Simulation summary

crystal	symmetry	case	theory	remark	result
W	Im-3m	Bi on W's site at the top of the slip by 1/2[1-11] on (110)	PBEsol on r2SCAN geometries	not checked against measurements	segregation energy at the site closest to the fault plane (negative = bound) -1.366 eV
gallium(III) phosphide	F-43m	C substituting for P at an intrinsic stacking fault (ISF) on (111), q = -1	r2SCAN (VASP)	not checked against measurements; uncertain by about 0.005 eV from the potential step across the fault	dopant segregation energy at the site closest to the fault plane, taken from the side of the polar fault with the lower dopant energy, negative values meaning segregation is favored 0.055 eV; minimum segregation energy over sites near the planar fault, for the side of the polar fault on which the defect has the lower energy, negative if bound to the fault 0.003 eV
BN	F-43m	Cd on B's site at the intrinsic stacking fault on (111), charge -1	HSE06 on r2SCAN geometries	not checked against measurements	dopant segregation energy at the site closest to the fault plane, taken from the side of the polar fault with the lower dopant energy, negative values meaning segregation is favored -0.538 eV
substitutional W at the Co site 0.1 Å below the Co/Si-terminated CoSi(100) surface	-	-	rev-vdW-DF2	this method missed its lab check on pure metals	ΔE_seg (this site minus the equivalent site at 4.3 Å depth) -0.29 eV
B in place of one Ta atom 0.8 Å below the Si-terminated TaSi2(10-12) surface	-	B relaxes off the site	RPBE on rescaled rev-vdW-DF2 geometries	the same calculation in rev-vdW-DF2 missed its lab check on pure metals; a host atom moved far off its site; metastable, as the impurity lies lower away from the site; reference state: metastable, as the impurity lies lower away from the site	ΔE_seg (this site minus the equivalent site at 4.2 Å depth) -1.55 eV
F in place of one Ti atom in the top plane of the Si/Ti-terminated C54-TiSi2(131) surface	-	axes a < b < c, F relaxes off the site	BEEF-vdW on rescaled rev-vdW-DF2 geometries	the same calculation in rev-vdW-DF2 missed its lab check on pure metals; metastable, as the impurity lies lower away from the site; reference state: a host atom moved far off its site	ΔE_seg (this site minus the equivalent site at 4.6 Å depth) -3.81 eV
SiC	P63mc	Sb on Si's site at the stacking fault (4,1) on (0001), 4H polytype, Zhdanov numbers counted towards the Si face, charge +1	r2SCAN (VASP)	not checked against measurements; uncertain by about 0.005 eV from the potential step across the fault	segregation energy (on the site nearest the fault plane, negative if bound, from the bulk's hexagonal site, from the side of the polar fault on which the guest's energy is lower) 0.124 eV; segregation energy (on the lowest site near the fault, negative if bound, from the bulk's hexagonal site, from the side of the polar fault on which the guest's energy is lower) 0.021 eV
rhodium aluminide	Pm-3m	Mg substituting for Rh at the (110) antiphase boundary, shift vector 1/2[1-11], laterally offset from the ideal fault structure	RPBE on r2SCAN geometries	not checked against measurements	segregation energy at the site closest to the fault plane (negative = bound) -1.105 eV
Ti(0001) with one Ti atom 2.2 Å below the surface replaced by I	-	-	BEEF-vdW on rescaled rev-vdW-DF2 geometries	the same calculation in rev-vdW-DF2 missed its lab check on pure metals; magnetic, but relaxed without spin; reference state: magnetic, but relaxed without spin	ΔE_seg (this site minus the equivalent site at 4.5 Å depth) 0.59 eV
indium(III) nitride	P63mc	substitutional As on the In site at the (10-10) IDB*, q = 0	HSE06 on r2SCAN geometries	not checked against measurements; the cell has little or no gap	segregation energy at the site closest to the fault plane (negative = bound) 0.010 eV; minimum segregation energy among sites near the fault, negative if attractive -0.205 eV
Si-terminated IrSi(011) surface with one Si atom at 1.5 Å depth replaced by Mo	-	indices refer to a cell with b < a < c	BEEF-vdW on rescaled rev-vdW-DF2 geometries	the same calculation in rev-vdW-DF2 missed its lab check on pure metals; a whole plane shifted sideways, so it may depend on the slab's size; reference state: a whole plane shifted sideways, so it may depend on the slab's size	ΔE_seg (this site minus the equivalent site at 4.5 Å depth) -0.09 eV
zinc(II) sulfide	F-43m	hydrogen interstitial at an intrinsic-type stacking fault with (111) fault plane, q = +1	PBEsol on r2SCAN geometries	not checked against measurements; the reference site may not be converged	minimum segregation energy over sites in the planar fault, for the side of the polar fault on which the defect has the lower energy, negative if bound to the fault -0.066 eV